Simulation summary

Formula  Symmetry  Method  Result
Ba2LaWO6  #14  r2SCAN+U  effective mass of holes along c* 2.6 mₑ; b-axis hole effective mass 4.2 mₑ; a-axis hole effective mass 13 mₑ
C4H4O2  #4  r2SCAN+rVV10  b-axis hole effective mass 1.8 mₑ; hole effective mass along a direction 9° from [10−1] 4.1 mₑ; hole effective mass along a direction 30° from [101] 27 mₑ
Ba2EuPaO6  #14  r²SCAN  mh at 10° to [100] 2.9 mₑ; b-axis hole effective mass 3.4 mₑ; effective mass of holes at 10° to the ab-plane normal 4.1 mₑ
C12H14Cl4N4O2Pt  #2  r2SCAN+rVV10  mh at 3° to [100] 17 mₑ
Cs2PbNp2Se6  #12  r2SCAN+rVV10  b-axis hole effective mass 4.2 mₑ; mh at 3° to [100] 4.8 mₑ; effective mass of holes at 3° to the ab-plane normal 39 mₑ
K3IrCl7  #8  r2SCAN+rVV10  b-axis hole effective mass 2.4 mₑ; a-axis hole effective mass 4.5 mₑ
Ba2(Se2O5)(SeO3)  P-1  r²SCAN  hole effective mass along a direction 22° from [110] 4.4 mₑ; hole effective mass along a direction 19° from [101] 19 mₑ; hole effective mass along a direction 10° from [1−1−1] 35 mₑ
LiCo(SO4)(OH)  P21/c  r2SCAN+U  c-axis hole effective mass 4.2 mₑ; b-axis hole effective mass 6.2 mₑ